Formula, Symmetry, System, Method, Remark, Substitution energy [eV]
ordered Mg₀.₇₅Zn₀.₂₅O, "C2/m, no. 12", "Zn-site In (In_Zn), 1 in 4", PBE, -, 2.31
TiHfCN, R3m, "Mo substituting for Hf, 1 in 7", r2SCAN, -, 2.36
ScBiFe₂O₆, "R3, no. 146", "Fe-site Ni (Ni_Fe) (3-fold site), 1 in 8", PBEsol, doubtful: it includes the strain energy of another functional's geometry, 1.70
W, -, "substitutional Zn (Zn_W), 1 in 32", r2SCAN, doubtful, 1.14
WMoS₃Te, "P3m1, no. 156", "W-site Ga (Ga_W) (next to 3 S and 3 Te), 1 in 6", optB88-vdW, doubtful: it includes the strain energy of another functional's geometry, 2.69
In2MnFeO6, P-6m2, "Hg substituting for In, 1 in 6", r2SCAN, not the ground state; doubtful: it includes the strain energy of another functional's geometry, 4.01
rock-salt LaTe, Fm-3m, "Cl substituting for Te, 1 in 16", PBEsol, -, 0.20
Ga₂AlAsSb₂, "P3m1, no. 156", "Al-site Sn (Sn_Al), 1 in 4", vdW-DF, doubtful: it includes the strain energy of another functional's geometry, 1.22
NiO, "R-3m, no. 166", "O-site N (N_O), 1 in 14", PBEsol, -, 2.38
ordered PtS₀.₄Se₁.₆, "P-3m1, no. 164", "Se-site Cl (Cl_Se) (site 2 of 4), 1 in 32", rev-vdW-DF2, doubtful: it includes the strain energy of another functional's geometry, 0.16
LaRu₂Si₂, "I4/mmm, no. 139", "Si-site Ge (Ge_Si), 1 in 10", SevenNet-0 (machine-learned potential), -, 0.40
ordered Sn₀.₇₅Ge₀.₂₅O₂, "C2/m, no. 12", "Sn-site In (In_Sn) (site 1 of 2), 1 in 12", r2SCAN, -, 2.29
ordered Mg₀.₆Zn₀.₄O, "R-3m, no. 166", "Mg-site Cu (Cu_Mg) (site 2 of 2), 1 in 12", MACE-MPA-0 (machine-learned potential), -, 4.78
SiGe, P3m1, "B substituting for Si (site 3 of 6), 1 in 18", LDA, -, 0.72
TaWS4, P-6m2, "As substituting for S (next to 3 Ta), 1 in 16", PET-OMat-S (machine-learned potential), doubtful: it includes the strain energy of another functional's geometry, 2.18
ZrSnS₄, "P-3m1, no. 164", "Zr-site vanadium, 1 in 4", MACE-MPA-0+D3(BJ) (machine-learned potential), -, 2.81
α-SnO, "P4/nmm, no. 129", "O-site P (P_O), 1 in 16", revPBE+D3(BJ), -, 4.57
CrSiTe₃, "R-3, no. 148", "Si-site Ga (Ga_Si), 1 in 6", SevenNet-l3i5+D3(BJ) (machine-learned potential), -, -0.17
SrSi₂, "P-3m1, no. 164", "Si-site As (As_Si), 1 in 18", PBE, doubtful: it includes the strain energy of another functional's geometry, -0.01
YSc₂InN₄, "I-4m2, no. 119", "In-site Zn (Zn_In), under -0.75% of biaxial strain in the (001) plane, 1 in 5", SevenNet-0 (machine-learned potential), -, -0.16
Hf₂Ta₃NbC₆, "Pm, no. 6", "C-site F (F_C) (site 2 of 6), 1 in 12", PBEsol, -, -1.63
Cs₂SiF₆, "Fm-3m, no. 225", "Si-site Sb (Sb_Si), 1 in 4", r2SCAN, doubtful, 6.41
Fe₇Co, "Im-3m, no. 229", "Co-site Ni (Ni_Co), 1 in 4", TPSS, doubtful: it includes the strain energy of another functional's geometry, 0.30
demicheleite-(I) (BiSI), Pnma, "Cl substituting for I, 1 in 8", MACE-MPA-0+D3(BJ) (machine-learned potential), -, -0.38
Si₂CGe, "P3m1, no. 156", "Ge-site As (As_Ge) (site 2 of 3), 1 in 9", PET-OMAD-S (machine-learned potential), -, -0.11
WMoS4, P-6m2, "Nb substituting for Mo, 1 in 4", PET-OMat-S (machine-learned potential), doubtful: it includes the strain energy of another functional's geometry, -0.41
ordered AlSe₀.₅S₀.₅, "P-6m2, no. 187", "Al-site Zn (Zn_Al) (next to 1 Al and 3 S), 1 in 16", LDA, doubtful: it includes the strain energy of another functional's geometry, 1.10
ordered Sn₀.₄Ge₀.₆, "Cm, no. 8", "Ge-site As (As_Ge) (site 6 of 6), 1 in 18", PBEsol, -, 0.31
ordered Sn₀.₅Ge₀.₂₅Si₀.₂₅, "P3m1, no. 156", "Sn-site In (In_Sn) (next to 4 Ge), 1 in 16", PBE+D3, doubtful: it includes the strain energy of another functional's geometry, -0.01
Cd2SeTe, P3m1, "P substituting for Te, 1 in 9", SevenNet-l3i5+D3(BJ) (machine-learned potential), -, 0.99
RuCo₅Al₆, "P4/mmm, no. 123", "Co-site Mn (Mn_Co) (site 1 of 3), 1 in 10", LDA, doubtful: it includes the strain energy of another functional's geometry, 1.28
Na₂TaNbO₆, "R3, no. 146", "O-site N (N_O) (site 1 of 2), 1 in 18", r2SCAN, -, 5.30